At the r²SCAN level, Ni2Cu3Al3 [Pn-3m, No. 224] shows a mass per unit volume of 6.74 g cm⁻³, an energy relative to competing phases of 72 meV atom⁻¹, a cohesive energy of 4.34 eV atom⁻¹ and a Fermi-level density of states of 0.34 per eV per atom.
Measurements on Be3P2 (cubic, anti-Mn2O3 type, Ia-3) find a density of 2.25 g/cm³ (298 K). At the r²SCAN level, Be3P2 (beryllium phosphide) [P-4m2, No. 115] shows a mass per unit volume of 2.25 g cm⁻³ and a cohesive energy of 3.96 eV atom⁻¹.
As measured, AlF3 (R-3c) has a density of 3.07 g/cm³ (288 to 298 K) and a cohesive energy of 2067.5 kJ/mol (298 K, enthalpy of atomisation at 298.15 K). At the r²SCAN level, α-AlF3 [R-3c] shows a mass per unit volume of 3.25 g cm⁻³ and a cohesive energy of 5.43 eV atom⁻¹.
At the r²SCAN level, Ba2Ca2Ni13 [R-3m, No. 166] shows a mass per unit volume of 5.58 g cm⁻³, an energy relative to competing phases of 33 meV atom⁻¹, a cohesive energy of 4.07 eV atom⁻¹ and a Fermi-level density of states of 0.84 per eV per atom.
In the lab, Sr2BN2F (orthorhombic) shows a density of 3.933 g/cm³ (X-ray density). According to r²SCAN, Sr2BN2F [Pnma, No. 62] has a mass per unit volume of 3.89 g cm⁻³, an energy relative to competing phases of 40 meV atom⁻¹ and a cohesive energy of 5.38 eV atom⁻¹.
At the r²SCAN level, CoNi3Pt2 [P2/c, No. 13] shows a mass per unit volume of 13.90 g cm⁻³, an energy relative to competing phases of 42 meV atom⁻¹, a cohesive energy of 5.08 eV atom⁻¹ and a Fermi-level density of states of 0.86 per eV per atom.
According to r²SCAN, RbB4CN3 [Cmcm] has a mass per unit volume of 2.36 g cm⁻³, an energy relative to competing phases of 1 meV atom⁻¹ and a cohesive energy of 6.27 eV atom⁻¹.
According to r²SCAN, Rh2PtGe3 [Pnma, No. 62] has a mass per unit volume of 11.03 g cm⁻³, an energy relative to competing phases of -3 meV atom⁻¹, a cohesive energy of 5.27 eV atom⁻¹ and a Fermi-level density of states of 0.18 per eV per atom.
Measurements on ScN (cubic, Fm-3m) find a density of 4.21 g/cm³ (theoretical (fully dense) density). Measurements on ScN (rock-salt, Fm-3m) find a cohesive energy of 6.7 eV per atom. At the r²SCAN+rVV10 level, ScN [P63/mmc] (no spin) shows a mass per unit volume of 4.29 g cm⁻³ and a cohesive energy of 6.67 eV atom⁻¹.
According to r²SCAN+rVV10, Ti5Fe2Ru8Sn2Si3 [I4/mmm] has a mass per unit volume of 9.02 g cm⁻³, an energy relative to competing phases of 41 meV atom⁻¹, a cohesive energy of 6.20 eV atom⁻¹ and a Fermi-level density of states of 0.08 per eV per atom.
At the r²SCAN level, NbPd3Te [Pmmn, No. 59] shows a mass per unit volume of 9.24 g cm⁻³, an energy relative to competing phases of 61 meV atom⁻¹, a cohesive energy of 4.60 eV atom⁻¹ and a Fermi-level density of states of 0.44 per eV per atom.
At the HSE06 level, SmZnAsO [R-3m, No. 166] shows a mass per unit volume of 6.90 g cm⁻³ and an energy relative to competing phases of 29 meV atom⁻¹.
At the r²SCAN level, fergusonite lutetium niobate [C2/c, No. 15] shows a mass per unit volume of 7.75 g cm⁻³, an energy relative to competing phases of -105 meV atom⁻¹ and a cohesive energy of 7.11 eV atom⁻¹.
According to r²SCAN, Y3Pt8Al19 [P63/mmc] has a mass per unit volume of 7.50 g cm⁻³, an energy relative to competing phases of 15 meV atom⁻¹, a cohesive energy of 5.20 eV atom⁻¹ and a Fermi-level density of states of 0.34 per eV per atom.
According to r²SCAN, Ti2TcFe [P4/mmm, No. 123] has a mass per unit volume of 7.34 g cm⁻³, an energy relative to competing phases of 14 meV atom⁻¹, a cohesive energy of 5.44 eV atom⁻¹ and a Fermi-level density of states of 0.58 per eV per atom.
At the r²SCAN level, LiBeAlSi3As6 [P21, No. 4] shows a mass per unit volume of 3.86 g cm⁻³, an energy relative to competing phases of 22 meV atom⁻¹ and a cohesive energy of 3.68 eV atom⁻¹.
According to r²SCAN, ScZr3C4 [Pm-3m] has a mass per unit volume of 5.87 g cm⁻³, an energy relative to competing phases of 55 meV atom⁻¹, a cohesive energy of 7.29 eV atom⁻¹ and a Fermi-level density of states of 0.28 per eV per atom.
Experimentally, MoSe2 (P63/mmc) has a density of 6.9 g/cm³ and a cohesive energy of 4.55 eV per atom (heats of formation). According to r²SCAN+rVV10, 3R-molybdenum diselenide has a mass per unit volume of 6.79 g cm⁻³, an energy relative to competing phases of -238 meV atom⁻¹ and a cohesive energy of 4.53 eV atom⁻¹.
According to r²SCAN, Be2Si2C3 [I-4m2, No. 119] has a mass per unit volume of 2.98 g cm⁻³, an energy relative to competing phases of 23 meV atom⁻¹ and a cohesive energy of 5.95 eV atom⁻¹.
At the r²SCAN level, KTlZn2(BO3)2 [P-1, No. 2] shows a mass per unit volume of 4.50 g cm⁻³, an energy relative to competing phases of 64 meV atom⁻¹ and a cohesive energy of 4.91 eV atom⁻¹.
According to r²SCAN, Ag2CdSiTeS3 [Cm, No. 8] has a mass per unit volume of 4.98 g cm⁻³, an energy relative to competing phases of 72 meV atom⁻¹ and a cohesive energy of 3.28 eV atom⁻¹.
According to r²SCAN, SrNb6O16 [Cm, No. 8] has a mass per unit volume of 4.99 g cm⁻³, an energy relative to competing phases of 14 meV atom⁻¹ and a cohesive energy of 6.70 eV atom⁻¹.
Experimentally, LaF3 (P-3c1) has a cohesive energy of 6.13 eV per atom (heats of formation). Experimentally, LaF3 (phase not stated) has a density of 5.981 g/cm³ (single crystal, 111 K). At the r²SCAN level, LaF3 (lanthanum fluoride) [Pnma, No. 62] shows a mass per unit volume of 5.69 g cm⁻³, an energy relative to competing phases of 12 meV atom⁻¹ and a cohesive energy of 6.14 eV atom⁻¹.
According to r²SCAN, Pd3AgAu5 [P31m, No. 157] has a mass per unit volume of 15.69 g cm⁻³, an energy relative to competing phases of 40 meV atom⁻¹, a cohesive energy of 3.64 eV atom⁻¹ and a Fermi-level density of states of 0.38 per eV per atom.